compound & space group & functional & result \\
\hline
Sc-Mg-Pd compound Sc$_3$MgPd$_2$ & P4/mmm, No. 123 & DFT (r2SCAN) & ⟨V$_{Bader}$⟩(Sc) 12.8 Å3; ⟨V$_{Bader}$⟩(Mg) 21.3 Å3; ⟨V$_{Bader}$⟩(Pd) 28.5 Å3 \\
AmZrO3 & Pnma & DFT (r2SCAN) & ⟨V$_{Bader}$⟩(Am) 19.5 Å3; ⟨V$_{Bader}$⟩(Zr) 10.1 Å3; ⟨V$_{Bader}$⟩(O) 13.1 Å3 \\
Nb-Pd-Cu compound Nb$_3$Pd$_2$Cu & P4/mmm, No. 123 & DFT (r2SCAN) & ⟨V$_{Bader}$⟩(Nb) 14.7 Å3; ⟨V$_{Bader}$⟩(Pd) 17.6 Å3; ⟨V$_{Bader}$⟩(Cu) 14.6 Å3 \\
Ti-Pd-Zn compound Ti$_2$PdZn$_3$ & Fmmm, No. 69 & DFT (r2SCAN) & ⟨V$_{Bader}$⟩(Ti) 11.4 Å3; ⟨V$_{Bader}$⟩(Pd) 20.1 Å3; ⟨V$_{Bader}$⟩(Zn) 15.4 Å3 \\
Tb-Pd-Sn compound Tb$_2$Pd$_2$Sn & P4/mbm, No. 127 & DFT (r2SCAN) & ⟨V$_{Bader}$⟩(Tb) 17.0 Å3; ⟨V$_{Bader}$⟩(Pd) 23.4 Å3; ⟨V$_{Bader}$⟩(Sn) 28.9 Å3 \\
Pd-Cu-Al compound Pd$_6$CuAl$_2$ & P4$_2$/mnm, No. 136 & DFT (r2SCAN) & ⟨V$_{Bader}$⟩(Pd) 17.3 Å3; ⟨V$_{Bader}$⟩(Cu) 10.5 Å3; ⟨V$_{Bader}$⟩(Al) 6.5 Å3 \\
C$_3$H$_5$KN$_4$O$_3$S & P2$_1$/c, No. 14 & r²SCAN+rVV10 & ⟨V$_{Bader}$⟩(K) 19.3 Å3; ⟨V$_{Bader}$⟩(C) 8.7 Å3; ⟨V$_{Bader}$⟩(O) 18.0 Å3; ⟨V$_{Bader}$⟩(N) 13.1 Å3; ⟨V$_{Bader}$⟩(H) 5.6 Å3; ⟨V$_{Bader}$⟩(S) 5.0 Å3 \\
Ti-Ru-Pd compound Ti$_2$RuPd & P4/mmm, No. 123 & DFT (r2SCAN) & ⟨V$_{Bader}$⟩(Ti) 9.7 Å3; ⟨V$_{Bader}$⟩(Ru) 20.2 Å3; ⟨V$_{Bader}$⟩(Pd) 20.4 Å3 \\
alpha-potassium tetrabromozincate & - & r²SCAN+rVV10 & ⟨V$_{Bader}$⟩(K) 22.0 Å3; ⟨V$_{Bader}$⟩(Zn) 13.4 Å3; ⟨V$_{Bader}$⟩(Br) 41.4 Å3 \\
FePS & P2/m, No. 10 & DFT (r2SCAN) & ⟨V$_{Bader}$⟩(Fe) 9.3 Å3; ⟨V$_{Bader}$⟩(P) 15.3 Å3; ⟨V$_{Bader}$⟩(S) 15.6 Å3 \\
La$_2$ZrIr$_4$Ge$_3$ (lanthanum zirconium iridium germanide) & P$\bar{4}$m2, No. 115 & DFT (r2SCAN) & ⟨V$_{Bader}$⟩(La) 20.5 Å3; ⟨V$_{Bader}$⟩(Zr) 14.1 Å3; ⟨V$_{Bader}$⟩(Ir) 23.0 Å3; ⟨V$_{Bader}$⟩(Ge) 15.8 Å3 \\
La-Ni-Sn compound LaNiSn & Pnma, No. 62 & DFT (r2SCAN) & ⟨V$_{Bader}$⟩(La) 23.0 Å3; ⟨V$_{Bader}$⟩(Ni) 18.0 Å3; ⟨V$_{Bader}$⟩(Sn) 26.3 Å3 \\
Sc-Ta-Rh compound Sc$_2$TaRh$_9$ & P4/mmm, No. 123 & DFT (r2SCAN) & ⟨V$_{Bader}$⟩(Sc) 9.3 Å3; ⟨V$_{Bader}$⟩(Ta) 11.9 Å3; ⟨V$_{Bader}$⟩(Rh) 16.2 Å3 \\
Cu$_2$NpIrO$_8$ (copper neptunium iridium oxide) & Cmmm, No. 65 & r²SCAN+U & ⟨V$_{Bader}$⟩(Cu) 9.2 Å3; ⟨V$_{Bader}$⟩(Np) 14.0 Å3; ⟨V$_{Bader}$⟩(Ir) 10.8 Å3; ⟨V$_{Bader}$⟩(O) 12.3 Å3 \\
C$_{14}$H$_{12}$ClNO & Pc, No. 7 & r²SCAN+rVV10 & ⟨V$_{Bader}$⟩(C) 10.0 Å3; ⟨V$_{Bader}$⟩(H) 6.0 Å3; ⟨V$_{Bader}$⟩(O) 16.9 Å3; ⟨V$_{Bader}$⟩(N) 15.3 Å3; ⟨V$_{Bader}$⟩(Cl) 31.4 Å3 \\
K2PaU2Se6 & C2/m & r²SCAN+rVV10 & ⟨V$_{Bader}$⟩(K) 22.2 Å3; ⟨V$_{Bader}$⟩(Pa) 21.8 Å3; ⟨V$_{Bader}$⟩(U) 22.4 Å3; ⟨V$_{Bader}$⟩(Se) 39.4 Å3 \\
CuInTeS & I2$_1$2$_1$2$_1$, No. 24 & r²SCAN+rVV10 & ⟨V$_{Bader}$⟩(Cu) 15.5 Å3; ⟨V$_{Bader}$⟩(In) 21.5 Å3; ⟨V$_{Bader}$⟩(Te) 36.7 Å3; ⟨V$_{Bader}$⟩(S) 26.8 Å3 \\
L12 TmPt$_3$ & - & DFT (r2SCAN) & ⟨V$_{Bader}$⟩(Tm) 12.1 Å3; ⟨V$_{Bader}$⟩(Pt) 18.2 Å3 \\
Ba$_3$InAlGe$_2$ (barium indium aluminum germanide) & Imm2, No. 44 & DFT (r2SCAN) & ⟨V$_{Bader}$⟩(Ba) 31.7 Å3; ⟨V$_{Bader}$⟩(In) 33.8 Å3; ⟨V$_{Bader}$⟩(Al) 20.5 Å3; ⟨V$_{Bader}$⟩(Ge) 42.0 Å3 \\
ScRuRhGe & F-43m & DFT (r2SCAN) & ⟨V$_{Bader}$⟩(Sc) 9.1 Å3; ⟨V$_{Bader}$⟩(Ru) 17.6 Å3; ⟨V$_{Bader}$⟩(Rh) 17.5 Å3; ⟨V$_{Bader}$⟩(Ge) 14.2 Å3 \\
Ba$_7$Al(BO$_3$)$_6$ & R$\bar{3}$, No. 148 & DFT (r2SCAN) & ⟨V$_{Bader}$⟩(Ba) 24.0 Å3; ⟨V$_{Bader}$⟩(Al) 3.3 Å3; ⟨V$_{Bader}$⟩(B) 1.6 Å3; ⟨V$_{Bader}$⟩(O) 15.9 Å3 \\
Ti2Mo4Ge3C3 & C2/c & DFT (r2SCAN) & ⟨V$_{Bader}$⟩(Ti) 9.0 Å3; ⟨V$_{Bader}$⟩(Mo) 13.3 Å3; ⟨V$_{Bader}$⟩(Ge) 18.7 Å3; ⟨V$_{Bader}$⟩(C) 10.5 Å3 \\
Ba-Pt-Au-Al compound BaPtAuAl$_5$ & Imm2, No. 44 & DFT (r2SCAN) & ⟨V$_{Bader}$⟩(Ba) 25.5 Å3; ⟨V$_{Bader}$⟩(Pt) 38.9 Å3; ⟨V$_{Bader}$⟩(Au) 36.9 Å3; ⟨V$_{Bader}$⟩(Al) 11.9 Å3 \\
C26H38N4O8P2 & P-1 & r²SCAN+rVV10 & ⟨V$_{Bader}$⟩(C) 10.0 Å3; ⟨V$_{Bader}$⟩(H) 5.1 Å3; ⟨V$_{Bader}$⟩(P) 3.5 Å3; ⟨V$_{Bader}$⟩(O) 18.4 Å3; ⟨V$_{Bader}$⟩(N) 12.2 Å3 \\
ZnInF$_3$ (zinc indium fluoride) & Pm$\bar{3}$m, No. 221 & DFT (r2SCAN) & ⟨V$_{Bader}$⟩(Zn) 8.6 Å3; ⟨V$_{Bader}$⟩(In) 22.8 Å3; ⟨V$_{Bader}$⟩(F) 12.8 Å3 \\
Ca$_2$Pt$_4$AuGe$_3$ (calcium platinum gold germanide) & P$\bar{4}$m2, No. 115 & DFT (r2SCAN) & ⟨V$_{Bader}$⟩(Ca) 13.4 Å3; ⟨V$_{Bader}$⟩(Pt) 23.6 Å3; ⟨V$_{Bader}$⟩(Au) 21.2 Å3; ⟨V$_{Bader}$⟩(Ge) 16.1 Å3 \\
YMgSe2 & R3m & DFT (r2SCAN) & ⟨V$_{Bader}$⟩(Y) 19.0 Å3; ⟨V$_{Bader}$⟩(Mg) 6.0 Å3; ⟨V$_{Bader}$⟩(Se) 32.7 Å3 \\
Zr3AgN & Cmcm & DFT (r2SCAN) & ⟨V$_{Bader}$⟩(Zr) 16.4 Å3; ⟨V$_{Bader}$⟩(Ag) 26.7 Å3; ⟨V$_{Bader}$⟩(N) 12.7 Å3 \\
YTiAs$_2$ (yttrium titanium arsenide) & R$\bar{3}$m, No. 166 & DFT (r2SCAN) & ⟨V$_{Bader}$⟩(Y) 15.1 Å3; ⟨V$_{Bader}$⟩(Ti) 11.0 Å3; ⟨V$_{Bader}$⟩(As) 28.3 Å3 \\
Sc-Hf-Zr compound Sc$_5$Hf$_2$Zr$_5$ & P$\bar{1}$, No. 2 & DFT (r2SCAN) & ⟨V$_{Bader}$⟩(Sc) 14.5 Å3; ⟨V$_{Bader}$⟩(Hf) 34.7 Å3; ⟨V$_{Bader}$⟩(Zr) 28.2 Å3 \\
RbSrCdBr5 & C2/c & r²SCAN+rVV10 & ⟨V$_{Bader}$⟩(Rb) 30.4 Å3; ⟨V$_{Bader}$⟩(Sr) 19.6 Å3; ⟨V$_{Bader}$⟩(Cd) 21.5 Å3; ⟨V$_{Bader}$⟩(Br) 44.8 Å3 \\
cubic strontium fluoride & Fm$\bar{3}$m, No. 225 & DFT (r2SCAN) & ⟨V$_{Bader}$⟩(Sr) 16.4 Å3; ⟨V$_{Bader}$⟩(F) 15.8 Å3 \\